Within r2SCAN on HSE06 geometries, C(O) in beta-Ga2O3 (C2/m) (charge -1, spin 1/2, on the O site with 3 Ga at a mean 1.87 Å, about Cs symmetry, nucleus: Ga with 1 C at 1.90 Å and 5 O at 1.97 to 2.24 Å, 1.9 Å from the atom with the most spin) (remark: the isotropic part lacks core polarization; in a test radical the isotropic part was over 25% off the all-electron value) is found to have a ⁶⁹Ga isotropic hyperfine coupling of -233 MHz and a dipolar hyperfine coupling T(⁶⁹Ga) (A∥ = A_iso + 2T) of 6.68 MHz.
A nearest-neighbor Ca(Ga)–Va(N) pair in wurtzite GaN (P63mc) (charge +1, spin 1/2, about Cs symmetry, nucleus: Ga with 4 N at 1.92 to 1.98 Å, 3.02 Å from the atom with the most spin, mean of 2 alike) was studied in r2SCAN on HSE06 geometries (remark: rough, as it's sensitive to the k-mesh; the isotropic part lacks core polarization; in a test radical the isotropic part was over 25% off the all-electron value), where its ⁶⁹Ga isotropic hyperfine coupling equals 26.8 MHz and its dipolar hyperfine coupling T(⁶⁹Ga) (A∥ = A_iso + 2T) equals 2.09 MHz.
N on As's site next to interstitial H in zinc-blende GaAs (F-43m) (charge 0, spin 1/2, about C3v symmetry, nucleus: Ga with 1 H at 2.19 Å and 3 As at 2.43 Å, with the most spin) was studied in HSE06 (remark: the isotropic part lacks core polarization), where its ⁶⁹Ga isotropic hyperfine coupling equals 1227 MHz and its dipolar hyperfine coupling T(⁶⁹Ga) (A∥ = A_iso + 2T) equals 100 MHz.
A nearest-neighbor Cd(Ga)–Cd(Ga) pair in zinc-blende GaP (charge -1, spin 1/2, about C2v symmetry, nucleus: Ga with 4 P at 2.30 to 2.37 Å, 2.3 Å from the atom with the most spin, mean of 2 alike) was studied in r2SCAN on HSE06 geometries (remark: the isotropic part lacks core polarization; in a test radical the isotropic part was over 25% off the all-electron value), where its ⁶⁹Ga isotropic hyperfine coupling equals -35.0 MHz and its dipolar hyperfine coupling T(⁶⁹Ga) (A∥ = A_iso + 2T) equals -1.36 MHz.